Q: What does a mean-field microkinetic model on optB88-vdW//rev-vdW-DF2 (worse than guessing on published processes) give for thermal CoSi ALD on Co/Si-terminated CoSi(100) using the pulse sequence Co(iPr-dad)2/SiHCl₃/H₂ (doses: 10 Pa for 2 s then 100 Pa for 10 s then 100 Pa for 10 s, with 5 s purges, iPr-dad: 1,4-diisopropyl-1,4-diazabutadiene) (remark: this model missed its lab check; growth from the precursor alone may be false; the model has no sink for the precursor's carbon, so any that stays limits growth; some by-products' volatility is assumed; self-limited growth)?
A: The net per-cycle Co growth at 200 °C is 1.1 atoms/nm² and the net per-cycle Si growth at 200 °C is 1.1 atoms/nm².